film of zircon-type HfSiO₄(101) on WS₂ monolayer by r2SCAN+rVV10 (remark: an idealized interface; this method failed its lab check) → relaxed-ion A/C of the interface 5.6 m²/F, interface contribution to EOT (relaxed ions) 1.9 Å
Ti₃Pb/amorphous SiO₂ interface by r2SCAN with HSE06 band edges (remark: a learned potential made the glass; doubtful) → φ_Bp 5.175 eV
P4/mmm TiAlN2(001) [rock salt (100)] on P-6m2 WC(10-10) by r2SCAN+rVV10 → work of separation 4.64 J/m², shortest interfacial contact distance 2.26 Å, ΔΦ (TiAlN₂ relative to WC) -3.77 eV
antimonene/SnS vdW heterojunction by r2SCAN+rVV10 → E_bind 18.38 meV/Å², interlayer spacing 3.395 Å, potential step due to the interface dipole 0.029 eV
film of tetragonal TeO₂(101) on SiC(110) (F4̄3m) by r2SCAN+rVV10 → work of separation 2.15 J/m², shortest interfacial contact distance 1.65 Å, interface dipole potential step ΔV -0.91 eV
cubic GaN(110)/cubic AlP(110) by r2SCAN+rVV10 with HSE06 band edges → hole barrier from GaN into AlP -0.69 eV, electron barrier from AlP into GaN 0.05 eV
film of tetragonal AgTaF₆(110) on cubic K₂PdCl₆(110) by r2SCAN+rVV10 → work of separation 0.33 J/m², shortest interfacial contact distance 2.63 Å, interface dipole potential step ΔV 0.47 eV
gallium replacing silicon at the interface between Er₃Si₅(0001) and Si(111), 0.65×10¹⁴/cm² by r²SCAN (remark: a nearly equal site gives another shift; the reference site may not be converged; an idealized interface; this method failed its lab check) → ΔE_seg (bulk Si → interface) -0.74 eV, segregation energy from bulk Er₃Si₅ 0.04 eV